BaSc2NbO6 (R32, #155) by DFT-PBE -> volume per atom 13.8 A^3/atom
Ti2N2O (Cmc21, #36) by DFT-PBEsol -> electron effective mass 0.91 mₑ
B1 SrO by rigid-ion Morse (force field) -> bulk modulus B0 76 GPa; vs experimental value: bulk modulus = 91 GPa (NaCl type, mean cation polyhedral modulus, equals crystal's by symmetry)
WSSe, free-standing 2D crystal, -1.2% biaxial strain in its plane by DFT-PBEsol (remark: doubtful) -> ionization potential 5.74 eV
MgZnSnO4 (Imma), at 1.5 GPa by HSE06@PBE -> calculated lowest direct bandgap 3.384 eV
Sn3Ge4SeTe6 (Cm, #8) by PET-MAD-S 1.6 (machine-learned potential) -> bulk modulus B0 28 GPa
Pb2ZrSnO6 (P4/mmm, #123) by DFT-PBE (remark: doubtful) -> hole effective mass mh* harmonically averaged over directions 0.512 mₑ
B2NP (R3m, #160), Pm order with 50% unlike pairs by HSEsol (remark: doubtful: it includes the strain energy of another functional's geometry) -> total energy with respect to the R3m-ordered phase 0.015 meV per atom